First-principles data

Si-H bond cleavage in Si(OSiH3)3-H (cluster model of Si native oxide) by aqueous HF2⁻ (3 added explicit waters, c(etchant) = 1 mol/L, along the associative path) was studied in PBE0-D3(BJ)/SMD//B3LYP-D4 (remark: this method missed its lab check; in ωB97M-V/SMD it lies below a neighboring minimum, so is no barrier from that side), where its Gibbs energy of the second transition state relative to the separated reactants (Si-O breaks, 25 °C) equals 75.5 kJ/mol.
Within r²SCAN-D4/SMD//B3LYP-D4, the Si etch reaction in which HO2⁻(aq) cleaves the Si-Si bond of the model cluster SiH2(SiH3)-SiH3 and retains its own O-O bond (3 added explicit waters, c(etchant) = 1 mol/L, along the associative path) (remark: this method missed its lab check; no saddle was found, so a constrained structure stands in for it) is found to have a Gibbs energy of the second transition state relative to the separated reactants (Si-Si breaks, 25 °C) of 71.9 kJ/mol.
aqueous-phase Ge–O bond cleavage by H2O in the Ge(OH)2F-OSiH3 model cluster for the oxide of SiGe (neat H₂O, associative path, 3 added explicit H₂O) was studied in ωB97M-V/SMD//B3LYP-D4 (remark: this method missed its lab check; in ωB97M-V/SMD it lies below a neighboring minimum, so is no barrier from that side), where its Gibbs energy of the second transition state relative to the separated reactants (H transfer, 25 °C) equals 6.0 kJ/mol and its Gibbs energy of the third transition state relative to the separated reactants (H transfer, 25 °C) equals 15.6 kJ/mol.
ethylenediamine-assisted hydrolysis of the Si–N bond in the silicon nitride cluster model SiF3-N(SiH3)2 in aqueous solution (3 added explicit waters, c(etchant) = 1 mol/L, along the associative path) was studied in ωB97M-V/C-PCM//B3LYP-D4 (remark: this method missed its lab check; in ωB97M-V/SMD it lies below a neighboring minimum, so is no barrier from that side), where its Gibbs energy of the second transition state relative to the separated reactants (2 H transfers, 25 °C) equals 1.2 kJ/mol.
the aqueous cleavage of the Si-O bond of Si(OH)-O at a bridgehead of the cage Si(OSiH2O)3SiH (a cluster model of SiO2) by HF (3 added explicit waters, c(etchant) = 1 mol/L, along the associative path) was studied in ωB97M-V/C-PCM//B3LYP-D4 (remark: this method missed its lab check; in ωB97M-V/SMD it lies below a neighboring minimum, so is no barrier from that side), where its Gibbs energy of the second transition state relative to the separated reactants (Si-O breaks and H transfer, 25 °C) equals 49.4 kJ/mol.
Within ωB97M-V/C-PCM//B3LYP-D4, the aqueous wet-etch step in which NH3 breaks the Si-Cl bond of Si(SiH3)3-Cl (a cluster model for silicon previously etched with a halogen) (3 added explicit waters, c(etchant) = 1 mol/L, along the associative path) (remark: this method missed its lab check; no saddle was found, so a constrained structure stands in for it) is found to have a Gibbs energy of the second transition state relative to the separated reactants (Si-Cl breaks, 25 °C) of 42.4 kJ/mol.
Within DLPNO-CCSD(T)/CBS//B3LYP-D4 plus ωB97M-V/SMD solvation, the aqueous oxidation of the Ge-Si bond of Ge(SiH3)(OH)2-SiH3 (a cluster model of SiGe) by HO2⁻ (1 further explicit water, etchant at 1 mol/L, multistep oxidation) (remark: this method missed its lab check; no saddle was found, so a constrained structure stands in for it; with so few waters the separated reactants lie too high, so the etchant seems too reactive) is found to have a Gibbs energy of the second transition state relative to the separated reactants (Ge-Si breaks, 25 °C) of -9.9 kJ/mol.
the aqueous cleavage of the B-O bond of BF2-OSi(OH)3 (a cluster model of borosilicate glass) by water (helped by H3PO4) (3 further explicit waters, etchant at 1 mol/L, associative path) was studied in LC-ωPBE-D3(BJ)/SMD//B3LYP-D4 (remark: this method missed its lab check; in ωB97M-V/SMD it lies below a neighboring minimum, so is no barrier from that side), where its Gibbs energy of the second transition state relative to the separated reactants (2 H transfers, 25 °C) equals -19.5 kJ/mol.
Within ωB97M-V/SMD//B3LYP-D4, the wet-etch step in which aqueous OH⁻ breaks the Si-Ge bond of Si(OSiH3)2(GeH3)-GeH3 (cluster model for SiGe with native oxide on top) (3 added explicit waters, c(etchant) = 1 mol/L, along the associative path) (remark: this method missed its lab check; in ωB97M-V/SMD it lies below a neighboring minimum, so is no barrier from that side) is found to have a Gibbs energy of the second transition state relative to the separated reactants (Si-Ge breaks, 25 °C) of -5.9 kJ/mol.
the aqueous cleavage of the Si-N bond of Si(NHSiH3)3-NH2 (a cluster model of silicon nitride) by water (helped by acetic acid) (3 added explicit waters, c(etchant) = 1 mol/L, along the associative path) was studied in LC-ωPBE-D3(BJ)/SMD//B3LYP-D4 (remark: this method missed its lab check; in ωB97M-V/SMD it lies below a neighboring minimum, so is no barrier from that side), where its Gibbs energy of the second transition state relative to the separated reactants (H transfer, 25 °C) equals 6.6 kJ/mol and its Gibbs energy of the third transition state relative to the separated reactants (Si-N breaks, 25 °C) equals 15.2 kJ/mol.
the breaking of the Si-O bond in a cluster model of SiO2, Si(OSiH3)(OH)2-OSiH3, on reaction with HF in the aqueous phase (3 added explicit waters, c(etchant) = 1 mol/L, along the associative path) was studied in r²SCAN-D4/SMD//B3LYP-D4 (remark: this method missed its lab check; in ωB97M-V/SMD it lies below a neighboring minimum, so is no barrier from that side), where its Gibbs energy of the second transition state relative to the separated reactants (H transfer, 25 °C) equals 35.0 kJ/mol.
aqueous-phase oxidation by the HO2⁻ anion of the Si–H bond in SiGe modeled as a Si(GeH3)2(SiH3)–H cluster (3 more waters included explicitly, 1 mol dm⁻³ etchant, oxidation proceeds stepwise) was studied in ωB97M-V/C-PCM//B3LYP-D4 (remark: this method missed its lab check; probably too high, as this functional overestimates saddles with a long O-O bond), where its Gibbs energy of the second transition state relative to the separated reactants (H-O forms, Si-H breaks and O-O breaks, 25 °C) equals 89.1 kJ/mol.
Within ωB97M-V/SMD//B3LYP-D4, the reaction in which H2O2 in water oxidizes the germanium–silicon bond of the SiGe model cluster GeH(SiH3)F-SiH3 (3 more waters included explicitly, 1 mol dm⁻³ etchant, oxidation proceeds stepwise) (remark: this method missed its lab check; no saddle was found, so a constrained structure stands in for it) is found to have a Gibbs energy of the second transition state relative to the separated reactants (Ge-Si breaks, 25 °C) of 87.8 kJ/mol.
Within ωB97M-V/C-PCM//B3LYP-D4, the aqueous cleavage of the Si-B bond of SiH2(OH)-BH3⁻ (a cluster model of boron-doped silicon) by HF (microsolvated by 3 additional H2O, c(etchant) = 1 mol/L, direct path without an adduct) (remark: this method missed its lab check; no saddle was found, so a constrained structure stands in for it) is found to have a Gibbs energy of the second transition state relative to the separated reactants (Si-F forms and Si-B breaks, 25 °C) of 42.5 kJ/mol.
Within r²SCAN-D4/SMD//B3LYP-D4, the aqueous cleavage of the Ge-Si bond of GeH(OH)2-SiH3 (a cluster model of SiGe) by water (3 further explicit waters, in pure water, direct path with no adduct) (remark: this method missed its lab check; in ωB97M-V/SMD it lies below a neighboring minimum, so is no barrier from that side) is found to have a Gibbs energy of the second transition state relative to the separated reactants (2 H transfers, 25 °C) of 132.6 kJ/mol.
the aqueous-phase reaction of F⁻ with Ge(SiH3)(OH)2-H (SiGe cluster model) that breaks the Ge-H bond (3 added explicit waters, c(etchant) = 1 mol/L, along the associative path) was studied in ωB97M-V/C-PCM//B3LYP-D4 (remark: this method missed its lab check; no saddle was found, so a constrained structure stands in for it; in ωB97M-V/SMD it lies below a neighboring minimum, so is no barrier from that side), where its Gibbs energy of the second transition state relative to the separated reactants (Ge-H breaks, 25 °C) equals 119.5 kJ/mol.
Within ωB97M-V/C-PCM//B3LYP-D4, the aqueous cleavage of the B-O bond of B(OH)2-OPO(OH)2 (a cluster model of borophosphosilicate glass) by OH⁻ (3 added explicit waters, c(etchant) = 1 mol/L, along the associative path) (remark: this method missed its lab check; in ωB97M-V/SMD it lies below a neighboring minimum, so is no barrier from that side) is found to have a Gibbs energy of the second transition state relative to the separated reactants (H transfer, 25 °C) of -79.9 kJ/mol.
Within r²SCAN-D4/SMD//B3LYP-D4, acid hydrolysis of the Si–N bond in the silicon nitride cluster model Si(NH2)3-NHSi(NH2)3 by H3O⁺ in aqueous solution (3 added explicit waters, c(etchant) = 1 mol/L, along the associative path) (remark: this method missed its lab check; in ωB97M-V/SMD it lies below a neighboring minimum, so is no barrier from that side) is found to have a Gibbs energy of the second transition state relative to the separated reactants (H transfer, 25 °C) of -51.7 kJ/mol, a Gibbs energy of the fourth transition state relative to the separated reactants (2 H transfers, 25 °C) of -51.3 kJ/mol and a Gibbs energy of the fifth transition state relative to the separated reactants (H transfer, 25 °C) of -46.4 kJ/mol.
Within LC-ωPBE-D3(BJ)/SMD//B3LYP-D4, Si nitride Si-N bond cleavage by OH⁻ (Si(NHSiH3)2(NH2)-NH2 cluster, aqueous phase) (3 added explicit waters, c(etchant) = 1 mol/L, along the associative path) (remark: this method missed its lab check; in ωB97M-V/SMD it lies below a neighboring minimum, so is no barrier from that side) is found to have a Gibbs energy of the second transition state relative to the separated reactants (H transfer, 25 °C) of 38.9 kJ/mol and a Gibbs energy of the third transition state relative to the separated reactants (Si-N breaks, 25 °C) of 18.0 kJ/mol.
the aqueous cleavage of the Si-N bond of Si(CH2SiH3)(OH)2-NHSiH3 (a cluster model of SiCN) by HF2⁻ (3 further explicit waters, etchant at 1 mol/L, associative path) was studied in ωB97M-V/SMD//B3LYP-D4 (remark: this method missed its lab check; in ωB97M-V/SMD it lies below a neighboring minimum, so is no barrier from that side), where its Gibbs energy of the second transition state relative to the separated reactants (Si-N breaks, 25 °C) equals -2.6 kJ/mol.
aqueous-phase H3PO4-mediated hydrolysis of the Si–N linkage in hydrogen-rich nitride or polysilazane modeled as the SiH3-NHSiH3 cluster (3 added explicit waters, c(etchant) = 1 mol/L, along the associative path) was studied in ωB97M-V/SMD//B3LYP-D4 (remark: this method missed its lab check; in ωB97M-V/SMD it lies below a neighboring minimum, so is no barrier from that side), where its Gibbs energy of the second transition state relative to the separated reactants (Si-N breaks and H transfer, 25 °C) equals 20.4 kJ/mol.
Si nitride Si-N bond cleavage by OH⁻ (Si(NHSiH3)2F-NHSiH3 cluster, aqueous phase) (3 added explicit waters, c(etchant) = 1 mol/L, along the associative path) was studied in DLPNO-CCSD(T)/CBS//B3LYP-D4 plus ωB97M-V/SMD solvation (remark: this method missed its lab check; in ωB97M-V/SMD it lies below a neighboring minimum, so is no barrier from that side), where its Gibbs energy of the second transition state relative to the separated reactants (H transfer, 25 °C) equals 24.8 kJ/mol.
the aqueous cleavage of the Si-Si bond of SiH(OSiH3)(SiH3)-SiH3 (a cluster model of silicon's native oxide) by water (neat H₂O, associative path, 3 added explicit H₂O) was studied in PBE0-D3(BJ)/SMD//B3LYP-D4 (remark: this method missed its lab check; in ωB97M-V/SMD it lies below a neighboring minimum, so is no barrier from that side), where its Gibbs energy of the second transition state relative to the separated reactants (H transfer, 25 °C) equals 81.6 kJ/mol.
Within ωB97M-V/SMD//B3LYP-D4, the aqueous cleavage of the Si-N bond of Si(NH2)2(OH)-NHSiH3 (a cluster model of silicon nitride) by HO2⁻ (keeping its O-O bond) (3 added explicit waters, c(etchant) = 1 mol/L, along the associative path) (remark: this method missed its lab check; in ωB97M-V/SMD it lies below a neighboring minimum, so is no barrier from that side) is found to have a Gibbs energy of the second transition state relative to the separated reactants (H transfer, 25 °C) of 31.5 kJ/mol.